DFT results

Task: estimate the PBEsol result for randomly distributed Re_Ta substitutional defects in Ta in Im-3m, No. 229 (c = 12.0/100 per lattice site).
Answer: D_calc 17.7 g/cc and ΔV/V0 vs. the defect-free crystal with equal site count (uncertainty ≥ 0.5 percentage points) -2.7 %

Task: estimate the RPBE + harmonic transition-state theory on rescaled r2SCAN geometries and vibrations result for an additional O atom in a-Ti35Al15N50 (average over simulation cells, without tunneling correction) (remark: not checked against measurements; the glass itself settled at a saddle, which makes this unsure; one hop may have a higher saddle; a most stable site has a host atom moved to another place, and a lower one may have been missed; leaves out a cell with no converged saddle; for H in metallic glasses such barriers are mostly above the measured ones; a learned potential made the glass; may be off by several orders of magnitude).
Answer: common logarithm of the diffusion coefficient D (m² s⁻¹) at 25 °C -53.3, common logarithm of the diffusion coefficient D (m² s⁻¹) at 100 °C -43.9 and common logarithm of the diffusion coefficient D (m² s⁻¹) at 400 °C -27.3

Task: estimate the r2SCAN+rVV10//rev-vdW-DF2 result for the reaction Si2H6* → 2 SiH3* on Ni/Si-terminated NiSi(111) precovered with 8.6 CO per nm² (1.16 nm² cell) (remark: the same calculation in rev-vdW-DF2 missed its lab check on clean surfaces' barriers; the saddle has no imaginary mode on a rigid slab; the surface itself rearranges; the layer rearranges into a higher form than its reference, and a lower one may exist; DFT didn't follow the whole path; it binds differently on the clean surface).
Answer: ΔEa,app (covered − clean), with gas-phase reference states 1.55 eV

Q: What does PBEsol on r2SCAN geometries give for vacancy-mediated Ga diffusion in Nb2N in P-31m, No. 162 (Nb-site substitutional–vacancy pair, vacancy also on the Nb site) (remark: the same calculation in r2SCAN missed its lab check)?
A: The Q at fixed vacancy concentration is 2.81 eV.